## gas-phase ligand exchange between ScH2Br and BH3 to form ScH3 and BH2Br
collision-limit rate theory on CCSD(T)//ωB97X-D3(BJ) results
remark: not checked against measurements; no saddle was found, and the real rate may be far lower; the pair may be trapped as a complex
upper-bound log₁₀[k∞(100 °C)/(cm³ molec⁻¹ s⁻¹)]: -30.1
upper-bound log₁₀[k∞(200 °C)/(cm³ molec⁻¹ s⁻¹)]: -25.7
upper-bound log₁₀[k∞(300 °C)/(cm³ molec⁻¹ s⁻¹)]: -22.8
upper-bound log₁₀[k∞(400 °C)/(cm³ molec⁻¹ s⁻¹)]: -20.8

## reaction Ru(C2H5)Cp(CO)2* + O* → Ru(CH3CH)Cp(CO)2* + OH* on Ru(10-15) precovered with 5.9 O per nm², surface cell area 1.69 nm²
optB88-vdW//rev-vdW-DF2 results
remark: the same calculation in rev-vdW-DF2 missed its lab check on clean surfaces' barriers; the layer rearranges into a higher form than its reference, and a lower one may exist; the search may have missed a lower arrangement of the layer; the clean surface's cell may differ in width; it binds differently on the clean surface
ΔETS relative to the clean surface (gas-phase reference for both): 0.57 eV